isolated neutral B–S diatomic system, lowest electronic state found, relative to the separate atoms by scalar-relativistic ωB97M-V (remark: not checked against measurements) => interaction energy (0.7 Å apart) 91.36 eV, interaction energy (0.8 Å apart) 58.59 eV, interaction energy (0.9 Å apart) 35.37 eV, interaction energy (1 Å apart) 19.11 eV, interaction energy (1.1 Å apart) 8.365 eV, interaction energy (1.2 Å apart) 1.638 eV
an isolated pair of neutral C and Pt atoms, lowest electronic state found, relative to the separate atoms by scalar-relativistic MP2 (remark: not checked against measurements) => interaction energy (0.5 Å apart) 722.0 eV, interaction energy (0.6 Å apart) 403.0 eV, interaction energy (0.7 Å apart) 225.7 eV
isolated neutral Ti–Rb diatomic system, lowest electronic state found, relative to the separate atoms by scalar-relativistic LDA (remark: not checked against measurements) => interaction energy (0.25 Å apart) 8648.6 eV, interaction energy (0.3 Å apart) 5675.9 eV, interaction energy (0.35 Å apart) 3946.0 eV, interaction energy (0.4 Å apart) 2706.8 eV, interaction energy (0.45 Å apart) 1908.8 eV, interaction energy (0.5 Å apart) 1392.2 eV
isolated neutral Mo–Tl diatomic system, lowest electronic state found, relative to the separate atoms by scalar-relativistic ωB97M-V (remark: not checked against measurements; lacks spin-orbit coupling, which matters here) => interaction energy (1.8 Å apart) 11.17 eV, interaction energy (2 Å apart) 4.778 eV, interaction energy (2.2 Å apart) 1.586 eV, interaction energy (2.4 Å apart) 0.090 eV, interaction energy (2.6 Å apart) -0.729 eV
isolated neutral Li–Mn diatomic system, lowest electronic state found, relative to the separate atoms by scalar-relativistic MP2 (remark: not checked against measurements; less sure, as one determinant describes the pair poorly) => interaction energy (1.3 Å apart) 6.126 eV, interaction energy (1.4 Å apart) 5.803 eV, interaction energy (1.5 Å apart) 4.548 eV, interaction energy (1.6 Å apart) 3.527 eV
isolated neutral Pd–Hg diatomic system, lowest electronic state found, relative to the separate atoms by scalar-relativistic LDA (remark: not checked against measurements) => interaction energy (0.4 Å apart) 8176.8 eV, interaction energy (0.45 Å apart) 5693.1 eV, interaction energy (0.5 Å apart) 4085.3 eV, interaction energy (0.6 Å apart) 2255.1 eV, interaction energy (0.7 Å apart) 1297.4 eV, interaction energy (0.8 Å apart) 761.9 eV
an isolated pair of neutral Ta and Bi atoms, lowest electronic state found, relative to the separate atoms by scalar-relativistic r2SCAN (remark: not checked against measurements; lacks spin-orbit coupling, which matters here) => interaction energy (2 Å apart) 2.787 eV, interaction energy (2.2 Å apart) -1.033 eV, interaction energy (2.4 Å apart) -2.397 eV
isolated neutral C–Ar diatomic system, lowest electronic state found, relative to the separate atoms by scalar-relativistic Hartree-Fock (remark: not checked against measurements) => interaction energy (0.8 Å apart) 76.78 eV, interaction energy (0.9 Å apart) 46.53 eV, interaction energy (1 Å apart) 28.56 eV, interaction energy (1.1 Å apart) 17.96 eV, interaction energy (1.2 Å apart) 11.67 eV, interaction energy (1.3 Å apart) 7.880 eV